Computed values

| Compound | Space group | Functional | Remark | Total magnetic moment per atom [μB per atom] |
|---|---|---|---|---|
| orthorhombic LiSbSeS | Pnma | r²SCAN+rVV10 | - | 0.00 |
| Ni2Pd5Al8 | R-3m | r2SCAN | - | 0.00 |
| monoclinic W$_3$Se$_2$S$_4$ | Cm | vdW-DF3-opt2 | - | 0.00 |
| BaMn4FeGeP2 | P4/mmm | r2SCAN | the magnetic order is undecided | 0.00 |
| trigonal Cu$_2$SrGeSe$_2$S$_2$ | P3$_1$21 | r2SCAN | - | 0.00 |
| orthorhombic TaNd$_2$LaO$_7$ | Cmcm | HSE06 | 4f moments left out | 0.00 |
| Ca3AlP3 | P63/m | r2SCAN | - | 0.00 |
| cubic AlAgTl$_2$F$_6$ | Fm$\bar{3}$m | HSE06 | - | 0.00 |